Simulation summary

LMBJ predicts that the mercury zinc telluride HgZn2Te3 [C2221] has a computed minimum direct band gap of 1.430 eV. HSE06@PBE gives rosiaite-type CaSb2O6 ((0001) biaxial strain, ε = -4.5%) a computed band-gap energy of 5.39 eV. As measured, unstrained CaSb2O6 (layered structure, P-31m) has a band gap of 3.6 eV.